DFT results

low-cristobalite SiO₂ (101) facet terminated by single silanols at 4.9/nm², C atom (in C7H15N2, which has no bond to the surface; bonded to 3 H and N; one of 2 alike) of reacted N,N'-dimethyl-2,4-pentanediimine (enamine) (turned into C7H15N2 (with H from the slab, with no bond to the surface)), coverage 0.61 per nm² | PBEsol ΔSCF on r²SCAN+rVV10 geometries (remark: not checked against measurements; other products may be lower) | core-level C 1s binding-energy shift (relative to C bonded to 3 H and N in gaseous Hnacnac, 1.45 Å from its heavy neighbour): 1.00 eV